Compound & Case & Theory & Remark & Shortest bond from adsorbate O to surface Hf [Å] & Shortest bond from adsorbate C to surface O [Å] & Largest change in Co-C bond length on adsorption [Å] & Largest change in C-O bond length on adsorption [Å] & Largest change in Co-Co bond length on adsorption [Å] \\
\hline
dicobalt hexacarbonyl tert-butylacetylene adsorbed on bare monoclinic HfO2(-111) & molecularly adsorbed at 0.76 per nm² & r²SCAN+rVV10 & at best metastable, as a reacted form is lower in r2SCAN+rVV10 & 2.20 & 1.32 & 0.138 & 0.131 & 0.025 \\